DFT results

* CaPb5 [Cmmm], spin-orbit: if heavy: Eliashberg theory (on r²SCAN's linear response, with PBEsol's spin-orbit correction) superconducting temperature by isotropic Eliashberg theory 6.2 K, superconducting temperature by anisotropic Eliashberg theory in r2SCAN, with any correction for spin-orbit coupling 6.3 K, electron-phonon coupling λ 1.83, logarithmic mean energy of the phonons that couple in r2SCAN, with any correction for spin-orbit coupling 3.9 meV, Sommerfeld coefficient γ in r2SCAN, with any correction for spin-orbit coupling 19.71 mJ/(mol K²), London penetration depth without defects in r2SCAN, with any correction for spin-orbit coupling 77 nm
* LaMg4Pd [Pmma]: isotropic Eliashberg theory in r²SCAN superconducting temperature by isotropic Eliashberg theory 0.6 K
* Zr3O4 [P-4m2]: isotropic Eliashberg theory in r²SCAN superconducting temperature by isotropic Eliashberg theory 1.3 K
* Cu14GaGe [Amm2]: isotropic Eliashberg theory in r²SCAN superconducting temperature by isotropic Eliashberg theory 0.0 K